Compound	Symmetry	System	Method	Result
GeAs2S2Te2	I-4m2	on the lattice of GeSb2S2Te2	PBEsol	mean distance to the nearest neighbour 2.740 Å; mean distance from the As site to its 6 nearest neighbours 2.849 Å
rock-salt VC	Fm-3m	on the lattice of VN	PBE	mean distance to the nearest neighbour 2.060 Å; mean distance from the C site to its 6 nearest neighbours 2.060 Å
SnCdSeTe	No. 6	using the SnGeSeTe cell parameters	PBEsol	mean distance to the nearest neighbour 2.822 Å; mean distance from the Cd site to its 4 nearest neighbours 2.877 Å
TbLaTe6	-	sheet, -0.8% biaxial strain in its plane	PBEsol	mean distance to the nearest neighbour 3.104 Å; height between the outermost atoms 9.234 Å; shortest distance from Te to its first shell of neighbours 3.035 Å; longest distance from Te to its first shell of neighbours 3.355 Å